Within r²SCANh, monoclinic Ag<sub>8</sub>HfGe<sub>3</sub>Se<sub>4</sub>S<sub>8</sub> (space group Cm) is found to have a volume of 23.9 Å³ per atom.